Calculations on tetragonal Sc₃In₂Ga (P4/mmm, no. 123) with r²SCAN yield a resistivity–mean free path product along the worst axis of 27.3 ×10⁻¹⁶ Ω m².